DFT-HSE06 predicts that Ag at the Hf position in HfZrO4 (P2_1, #4) (an ordered alloy, with the pure elements as reservoirs) (remark: a hybrid suits this metal reservoir poorly; not checked against measurements) has a formation energy with Fermi level in mid gap of 10.86 eV, a most stable charge with Fermi level in mid gap of -3 e, a formation energy with Fermi level at valence band top (charge +1) of 13.14 eV, a formation energy with Fermi level at valence band top (charge 0) of 13.74 eV, a formation energy with Fermi level at valence band top (charge -1) of 14.84 eV and a formation energy with Fermi level at valence band top (charge -2) of 16.61 eV.